Simulation summary

When interstitial hydrogen close to the interface of SiO2 with the (11-20) face of 4H-SiC (0.1 Å into the amorphous SiO2 from interface 1, bonded to 1 C at charge +1, bonded to 2 Si at charge -1, Fermi level at the VBM of 4H-SiC, against H2 molecules) is calculated with DFT (r2SCAN) (remark: one site in one model; its depth differs with its charge; not checked against measurements), the ΔHf (q = -1) is 3.65 eV. When hydrogen at an interstitial site near the junction of orthorhombic-phase Hf0.5Zr0.5O2(100) and amorphous Al2O3 (3.6 Å into the amorphous Al2O3 from interface 1, bonded to 1 O at charge +1, bonded to 2 Al at charge -1, Fermi level at the VBM of orthorhombic Hf0.5Zr0.5O2, against H2 molecules) is calculated with HISS (remark: one site in one model; includes a wider rearrangement of the stack; not checked against measurements), the ΔHf (q = +1) is -3.73 eV. We ran r2SCAN+rVV10//rev-vdW-DF2 on CH2CH2OH adsorbed on Mo(110) precovered with 2.3 (Cp) per nm² (1.75 nm² cell) (remark: the same calculation in rev-vdW-DF2 missed its lab check on clean surfaces) and found that its reaction energy to form it from the gases CH4, H2O and H2 is 1.28 eV. We ran hybrid DFT (HSE06) on a Si vacancy near the interface of SiO2 on relaxed Si0.5Ge0.5(001) (8.9 Å into the Si0.5Ge0.5 from interface 2, at a site bonded to 2 Ge + 2 Si, Fermi level at the VBM of Si0.5Ge0.5, against Si) (remark: one site in one model; a nearby site is lower; a lower state of another sort isn't counted; not checked against measurements) and found that its ΔHf (q = -3) is 5.63 eV. We ran RPBE//rev-vdW-DF2 on Al(CH2CHCH2)I(ads) on Ni2Al3(10-11) with Al termination (remark: the same calculation in rev-vdW-DF2 missed its lab check; some starts fell apart, so it may be short-lived) and found that its ΔE_form (ref. Al(s), CH4(g), HI(g), H2(g)) is 1.26 eV. When an N vacancy near the interface of SiO2 on GaN(1-100) (1.7 Å into the GaN from interface 1, at a site bonded to 4 Ga, Fermi level at the VBM of GaN, against N2 molecules) is calculated with HISS (remark: one site in one model; the defect moves or rebonds away from this site; its rebonding leaves an atom further out short of a bond; not checked against measurements), the ΔHf (q = +2) is -0.99 eV. We ran rev-vdW-DF2 on NH2 adsorbed on Ir(211) precovered with 1.6 (EtCp) per nm² (1.82 nm² cell) (remark: this method missed its lab check on clean surfaces) and found that its E_form using NH3 gas and H2 gas as references is -1.11 eV. When Ga substituting for As near the pseudomorphic In0.5Ga0.5As/InP(001) interface (9.6 Å into the In0.5Ga0.5As from interface 2, at a site bonded to 2 Ga + 2 In, Fermi level at the VBM of In0.5Ga0.5As, against α-Ga and grey As) is calculated with DFT (r2SCAN) (remark: one site in one model; not checked against measurements), the ΔHf (q = 0) is 2.06 eV, the ΔHf (q = -1) is 2.30 eV and the ΔHf (q = -2) is 2.87 eV. When cyclo[C(CH3)N(CH3)SiHN(CH3)] on Ni/Si-terminated NiSi(010) (b < a < c) is calculated with r2SCAN+rVV10//rev-vdW-DF2 (remark: the same calculation in rev-vdW-DF2 missed its lab check), the ΔE_form (ref. CH4(g), NH3(g), SiH4(g), H2(g)) is 2.29 eV. When O_i close to the Si(001)–HfO2 boundary (0.5 Å into the amorphous HfO2 from interface 1, the upper (001) face of Si against HfO2, bonded to 1 Hf + 2 Si at charge 0, bonded to 1 Hf + 1 Si at charge -2, Fermi level at the VBM of Si, against O2 molecules) is calculated with HISS (remark: one site in one model; its rebonding leaves an atom further out short of a bond; not converged with the cell's size; not checked against measurements), the ΔHf (q = -1) is -0.21 eV. We ran RPBE//rev-vdW-DF2 on SiH3SiHSiH3 adsorbed on Si-terminated NbSi2(10-12) precovered with 3.9 N(CH3)2 per nm² (1.53 nm² cell) (remark: the same calculation in rev-vdW-DF2 missed its lab check on clean surfaces; the surface itself rearranges; the layer rearranges into a higher form than its reference, and a lower one may exist; an adsorbed state may be short-lived) and found that its E_form using SiH4 gas and H2 gas as references is 0.80 eV and its E_ads − E_ads(clean surface), positive if weaker is 1.35 eV. We ran hybrid DFT (HSE06) on interstitial-type H defect near the boundary of non-crystalline Y2O3 on non-crystalline SiO2 (z = 2.0 Å into a-SiO2 (z = 0 at interface 1), nearest bonded atoms 1 O at q = +1 and 1 Si at q = -1, εF = ε_VBM of a-Y2O3, μ set by molecular H2) (remark: one site in one model; not checked against measurements) and found that its ΔHf (q = +1) is -3.06 eV. When cyclo[CH2CH2CH2CHCHCH] adsorbed on Rh(100) is calculated with r2SCAN+rVV10//rev-vdW-DF2 (remark: the same calculation in rev-vdW-DF2 missed its lab check), the E_form using CH4 gas and H2 gas as references is 4.11 eV. We ran r2SCAN+rVV10//rev-vdW-DF2 on adsorbed SiH3 on Me-amd-precovered (2.4 nm⁻²) Ru(10-15) (1.69 nm² cell, Me-amd: N,N'-dimethylacetamidinate) (remark: the same calculation in rev-vdW-DF2 missed its lab check on clean surfaces; an adsorbed state may be short-lived) and found that its E_form using SiH4 gas and H2 gas as references is -2.59 eV. When self-trapped holes (a peroxide at charge +2) in amorphous In-Ga oxide (In:Ga = 1:5) (on atoms within a few Å of an O site at the top of the valence band, originally bonded to Ga at 1.77 Å, Ga at 1.78 Å, Fermi level at the conduction band minimum, against the perfect film) is calculated with hybrid DFT (HSE06) (remark: a learned potential made the glass; not checked against measurements, and a related check on crystals missed; one site in one model), the charged-state formation energy (q = +2) is 4.04 eV. When interstitial-type O defect near the boundary of non-crystalline Al2O3 on non-crystalline SiO2 (0.1 Å deep in a-SiO2 from interface 2, 1 Al + 1 O bonded in charge state +1, 3 Al bonded in charge state -2, EF = VBM of amorphous Al2O3, O2-molecule chemical potential) is calculated with hybrid DFT (HSE06) (remark: one site in one model; not converged with the cell's size; not checked against measurements), the ΔHf (q = +1) is -0.65 eV. We ran hybrid DFT (HSE06) on interstitial-type H defect near the boundary of non-crystalline La2O3 on non-crystalline HfO2 (host a-La2O3, depth from interface 2: 6.3 Å, bonded neighbors: 1 O at q = +1, 4 La at q = -1, Fermi level: VBM of a-La2O3, reservoir: H2 molecules) (remark: one site in one model; the H stays a proton, with its electrons on the stack's own atoms; not checked against measurements) and found that its ΔHf (q = 0) is 0.79 eV. When H_i close to the Ge(111)–GeO2 boundary (2.2 Å into the amorphous GeO2 from interface 1, bonded to 1 O at charge +1, bonded to 1 O at charge -1, Fermi level at the VBM of Ge, against H2 molecules) is calculated with hybrid DFT (HSE06) (remark: one site in one model; the H stays a proton, with its electrons on the stack's own atoms; not checked against measurements), the ΔHf (q = 0) is 0.53 eV. When adsorbed CH2CCH on θ-CuAl2(101) with mixed Al/Cu termination is calculated with RPBE//rev-vdW-DF2 (remark: the same calculation in rev-vdW-DF2 missed its lab check), the E_form using CH4 gas and H2 gas as references is 4.49 eV. We ran hybrid DFT (HSE06) on O_i near the Al2SiO5/GaN(0001) interface (5.4 Å into the GaN from interface 2, the N face, (000-1), of GaN against Al2SiO5, bonded to 4 Ga at charge +2, bonded to 3 Ga at charge -2, Fermi level at the VBM of GaN, against O2 molecules) (remark: one site in one model; not checked against measurements) and found that its ΔHf (q = 0) is 1.83 eV, its ΔHf (q = -1) is 5.42 eV and its ΔHf (q = -2) is 7.56 eV. We ran DD-PBE0 on Cl interstitial in amorphous Ga-Zn-O (Ga:Zn = 2:1) (averaged over sites, EF = CBM, ½Cl2 reference) (remark: a learned potential made the glass; not checked against measurements) and found that its charged-state formation energy (q = -1) is -1.95 eV. We ran DFT (r2SCAN) on gallium on the arsenic site near the Al2O3/GaAs(001) interface (As-terminated GaAs) (1.5 Å into the GaAs from interface 2, the lower As-terminated (001) face of GaAs against Al2O3, at a site bonded to 1 Al + 1 As + 2 Ga, Fermi level at the VBM of GaAs, against α-Ga and grey As) (remark: one site in one model; includes a wider rearrangement of the stack; not checked against measurements) and found that its ΔHf (q = 0) is 1.16 eV. When adsorbed Al(CH3CH(CH2)CH3)3Cl on the Al–Ru-terminated (110) surface of RuAl is calculated with optB88-vdW//rev-vdW-DF2 (remark: the same calculation in rev-vdW-DF2 missed its lab check), the ΔE_form (ref. Al(s), CH4(g), HCl(g), H2(g)) is 4.19 eV. When CH2C(CH2)NH2 adsorbed on Al-terminated NiAl(100) is calculated with r2SCAN+rVV10//rev-vdW-DF2 (remark: the same calculation in rev-vdW-DF2 missed its lab check), the reaction energy to form it from the gases CH4, NH3 and H2 is 1.63 eV.